Calculated properties

Task: estimate the r²SCAN ΔSCF result for an O vacancy defect paired with substitutional C on the N site (Vac_O–C_N) in sinoite (disilicon dinitride oxide) (charge +1, atom: Si with 1 C at 1.67 Å and 2 N at 1.68 Å, 1.7 Å from the defect) (remark: such values missed their lab check; the frozen core may make Si's shifts 10 to 20% too large).
Answer: E_B(Si 2p) − E_B(Si 2p, perfect crystal) -0.48 eV, Si 2p initial-state CLS vs. defect-free bulk -0.07 eV and final-state contribution to the Si 2p core-level shift relative to the perfect crystal -0.41 eV

Task: estimate the LAK + Boltzmann transport with a constant mean free path result for Rh1 Zr2 (I4/mcm) (at the r2SCAN equilibrium geometry) (remark: the same calculation in r2SCAN missed its lab check; the lattice has imaginary phonons at 295 K in one or more functionals).
Answer: ordinary low-field Hall coefficient R_H for B ∥ a at 295 K (negative for electrons) 1.33 ×10⁻¹⁰ m³/C, 295 K low-field ordinary Hall coefficient (B along c, electrons negative, holes positive) -0.418 ×10⁻¹⁰ m³/C and low-field ordinary Hall constant at 295 K, averaged over field directions (positive if hole-like) 0.749 ×10⁻¹⁰ m³/C

Task: estimate the r²SCAN-D4//PBE0-D3(BJ) result for the gas-phase reaction Mo((CH3)3CN)2Cl2 → Mo(CH3C(CH3)N)((CH3)3CN)Cl2 + CH3 (remark: not checked against measurements).
Answer: 298 K enthalpy of reaction 232.9 kJ/mol

Task: estimate the a collision-limit estimate on ωB97M(2)//PBE0-D3(BJ) result for the gas-phase reaction ZnCl2(C2H4) → ZnCl2 + C2H4 (remark: not checked against measurements; a ligand is only loosely held; at the collision or kT/h limit).
Answer: log₁₀ of the upper-bound high-pressure-limit rate coefficient in s⁻¹ at 300 °C 13.1 and log₁₀ of the upper-bound high-pressure-limit rate coefficient in s⁻¹ at 400 °C 13.1

Q: What does DFT (r2SCAN) give for an In atom (bonded to 4 O and 1 H; to 5 O without the defect; 2.29 Å from the defect) at an O vacancy holding one H (charge +1; as H on metal; the missing O was bonded to 3 In; nearest metals In at 2.0 Å, In at 2.2 Å, In at 2.3 Å, Ga at 3.2 Å and Zn at 3.6 Å) in amorphous InGaZnO4 of low density (4.75 g/cm³) (remark: such values missed their lab check, which had only other elements; a learned potential made the glass)?
A: The ¹¹⁵In NMR quadrupolar coupling parameter C_Q is -392 MHz and the electric field gradient asymmetry parameter is 0.76.

Q: What does DFT (PBEsol) give for polar Pca2₁ ZrO2 with cation-site Ta and anion-site N fractions of 12.5% and 6.25% respectively (zero external stress, single Zr28Ta4O60N4 SQS cell, lowest-lying free (unconstrained) switching path found, 32-f.u. cell) (remark: not checked against measurements)?
A: The polarization switching barrier is 42.9 meV per formula unit.

Q: What does RPA@PBEsol//r²SCAN+rVV10 give for SiCl4/monolayer WSe2, freestanding (adsorbed without dissociation, 0.66/nm²) (remark: not checked against measurements)?
A: The E_ads (negative for stable adsorption) is -0.33 eV.

Q: What does ωB97M-V//ωB97X-D3(BJ) give for gaseous P(CF3) (name: (trifluoromethyl)phosphorus)?
A: The P 3p component of the MO emptied upon vertical ionization is 93 %, the F 2p component of the MO emptied upon vertical ionization is 4 % and the r_rms (ionized orbital, vertical ionization) is 1.4 angstrom.

Task: estimate the r²SCAN+rVV10 result for the reaction AlCl3 → AlCl2* + Cl* at a full inhibitor layer of aniline (bound by aniline → C6H6N* + ½ H2; 2.0 per nm²), less one molecule per cell, on bare W(110) (1.48 nm² cell).
Answer: q_B(reacting W, TS) from Bader charge analysis 0.08 e, q_B(reacting Al, TS) from Bader charge analysis 1.77 e and q_B(reacting Cl, TS) from Bader charge analysis -0.71 e

Q: What does DD-RSH-CAM give for Hf on Al's site in MgAl2O4 spinel (Fd-3m)?
A: The closest hafnium–oxygen distance, charge state +1 is 2.05 angstrom, the off-center displacement of Hf (charge state +1) is 0.00 angstrom, the closest hafnium–oxygen distance, charge state 0 is 2.07 angstrom, the off-center displacement of Hf (charge state 0) is 0.01 angstrom, the closest hafnium–oxygen distance, charge state -1 is 2.13 angstrom and the off-center displacement of Hf (charge state -1) is 0.25 angstrom.

Q: What does PBEsol on rescaled r²SCAN geometries give for a free-standing 1.06 nm thick (100) film of TiN (Fm-3m) (5 atomic layers, 300 K, current along [001]) (remark: not checked against measurements)?
A: The Sharvin conductance per width G_Sh/W at a Fermi-level offset of -0.2 eV is 15.2 G₀/nm, the Sharvin conductance per width G_Sh/W at a Fermi-level offset of -0.1 eV is 15.6 G₀/nm, the Sharvin conductance per width G_Sh/W at a Fermi-level offset of +0.1 eV is 16.1 G₀/nm and the Sharvin conductance per width G_Sh/W at a Fermi-level offset of +0.2 eV is 16.0 G₀/nm.

Q: What does r²SCAN+rVV10 give for the W_n cluster (n = 6) adsorbed on a 1T-phase HfS2 monolayer (most stable flat-lying geometry) (remark: the flat form isn't level)?
A: The min. d(W–W), intracluster is 2.26 angstrom, the shortest adsorbate–S(surface) distance is 2.32 angstrom, the overall charge state of the cluster from Bader charge analysis is 2.21 e, the cluster net spin magnetic moment from Hirshfeld analysis is 0.2 μ_B and the E_adh (vs. isolated cluster at its as-adsorbed geometry, positive if bound) is 10.71 eV.

Task: estimate the a collision-limit estimate on ωB97M-V//PBE0-D3(BJ) with Lindemann falloff result for the gas-phase reaction Ti(CH3CH(CH3)O)4 → Ti(CH3CH(CH3)O)3 + CH3CH(CH3)O (remark: not checked against measurements).
Answer: decadic logarithm of the maximum rate coefficient in s⁻¹ at 300 °C in 100 Pa of N2 -13.3

Task: estimate the r²SCAN+rVV10 on rescaled r²SCAN geometries result for the O–vacancy complex in Rh (metallic rhodium) (Fm-3m) (vacancy creation plus O insertion beside 3 Rh, H2O dissociating to supply O and give off H2) (remark: not checked against measurements).
Answer: solution energy without ZPE correction 3.85 eV and solution energy with zero-point vibrational energy (ZPVE) evaluated at the r2SCAN level 3.63 eV

Q: What does transition-state theory on optB88-vdW//r²SCAN+rVV10 give for ethanol adsorbed on amorphous MoO3 with 4.1 OH per nm² (a model of molybdenum's native oxide) (1.46 nm² cell) (remark: not checked against measurements; one patch of a glass that a learned potential made)?
A: The Arrhenius activation energy for molecular desorption (250 °C) is 1.09 eV, the common logarithm of k_des in s⁻¹ for the molecularly adsorbed species leaving intact at 150 °C is 4.0, the common logarithm of k_des in s⁻¹ for the molecularly adsorbed species leaving intact at 250 °C is 6.5, the common logarithm of k_des in s⁻¹ for the molecularly adsorbed species leaving intact at 350 °C is 8.2 and the common logarithm of k_des in s⁻¹ for the molecularly adsorbed species leaving intact at 450 °C is 9.4.

Task: estimate the DD-PBE0 result for Cl_O in amorphous In-Ga-Zn-O (In:Ga:Zn = 3:2:1) (remark: a learned potential made the glass; not checked against measurements).
Answer: SD over sites of the energy of incorporation from ½Cl2 into an existing oxygen vacancy (charge 0 before, +1 after, Fermi level at the conduction band edge) 0.70 eV and SD over sites of the energy of incorporation from ½Cl2 into an existing oxygen vacancy (charge +2 before, +1 after, Fermi level at the conduction band edge) 0.60 eV